Calculated properties

At the r2SCAN+rVV10 level, an F atom (bonded to B; F-B 1.34 Å) of intact adsorbed BF3 on α-cristobalite SiO2(101) with 4.9 single silanols per nm² (coverage 0.61 per nm²) shows a vertical distance above the highest heavy atom of the adsorbate-free surface of 2.3 angstrom.